Computed values

Calculations on Ge solute atom at the [0001]-tilt Σ7 (21-30) symmetric GB in hexagonal close-packed Ru (one solute atom per 0.61 nm²) with DFT-r2SCAN (remark: only its sign was checked against measurements; the host has moments that may be an artifact) yield a Rice-Wang change in the work of separation per solute atom (negative if embrittling) (solute at its most stable site on either fracture surface) of -1.18 eV and a change in the work of separation per area (solute at its most stable site on either fracture surface) of -0.31 J/m².